DFT results

- amorphous InGaZnO4, O atom (bonded to 1 In and 2 Ga; 3.45 Å from the defect) at an O vacancy (charge +2; the missing O was bonded to 2 In and 1 Ga; nearest metals In at 2.3 Å, In at 2.5 Å, Ga at 3.0 Å, In at 3.2 Å and Ga at 3.4 Å): DFT (r2SCAN) (remark: not checked against measurements; a learned potential made the glass; without the cell's charged background, about 0.2 eV higher per unit of positive charge; with the core hole its sign may differ) initial-state O 1s core-level binding energy shift relative to the O average in the defect-free film 0.87 eV, O 1s binding energy shift in the initial-state approximation, relative to the same atom without the defect 0.45 eV